Task: estimate the PET-OMAD-S (machine-learned potential) result for intermetallic Ta2Pt [I4/mmm].
Answer: G_H 64.26 GPa, modulus of elasticity (Hill average) 176.8 GPa, second-order elastic constant C11 397.3 GPa, second-order elastic constant C12 120.2 GPa, second-order elastic constant C13 173.4 GPa and second-order elastic constant C33 408.4 GPa

Q: What does MACE-MPA-0 (machine-learned potential) give for intermetallic WRuCuNi [Pmmm]?
A: The G_H is 97.37 GPa, the modulus of elasticity (Hill average) is 259.3 GPa, the energy of mixing ΔE_mix (reference states: WRuNi2 and WRuCu2, both in space group P4/mmm) is 7.376 meV per atom, the Hill-averaged Poisson ratio is 0.332, the v_L (polycrystal) is 5.464 km s⁻¹ and the v_t (polycrystal) is 2.743 km s⁻¹.

Task: estimate the PBEsol result for Cs2MnBr6 [Fm-3m].
Answer: G_H 6.34 GPa, modulus of elasticity (Hill average) 16.03 GPa, second-order elastic constant C11 17.55 GPa, second-order elastic constant C12 8.22 GPa, second-order elastic constant C44 7.79 GPa and highest spin moment of any atom 2.958 μB

Q: What does MACE-MPA-0 (machine-learned potential) give for LaNi4Zn2 [I4/mmm]?
A: The G_H is 39.68 GPa, the modulus of elasticity (Hill average) is 105.7 GPa, the second-order elastic constant C11 is 160.6 GPa, the second-order elastic constant C12 is 91.13 GPa, the second-order elastic constant C13 is 65.77 GPa and the second-order elastic constant C33 is 179.8 GPa.

Task: estimate the PBEsol result for PdPtSe2Te2 [P2_1/c].
Answer: G_H 31.56 GPa, modulus of elasticity (Hill average) 86.27 GPa, Hill-averaged Poisson ratio 0.367, v_L (polycrystal) 4.034 km s⁻¹, v_t (polycrystal) 1.851 km s⁻¹ and θ_D from the mean sound velocity 223.4 K

Q: What does PBEsol give for BaHfS3 [Cmcm]?
A: The G_H is 23.82 GPa, the modulus of elasticity (Hill average) is 62.97 GPa, the Hill-averaged Poisson ratio is 0.322, the v_L (polycrystal) is 4.102 km s⁻¹ and the v_t (polycrystal) is 2.104 km s⁻¹.

Q: What does EAM (force field) give for Ta4Mo3 [R3m]?
A: The G_H is 87.31 GPa, the modulus of elasticity (Hill average) is 231.3 GPa, the second-order elastic constant C11 is 344.6 GPa, the second-order elastic constant C12 is 165.1 GPa, the second-order elastic constant C13 is 153.2 GPa and the second-order elastic constant C33 is 347.2 GPa.

Task: estimate the MACE-MPA-0 (machine-learned potential) result for Ge3Si3Sn [R3m].
Answer: G_H 33.29 GPa, modulus of elasticity (Hill average) 85.98 GPa, second-order elastic constant C11 116.2 GPa, second-order elastic constant C12 44.66 GPa, second-order elastic constant C13 42.79 GPa and second-order elastic constant C33 126.2 GPa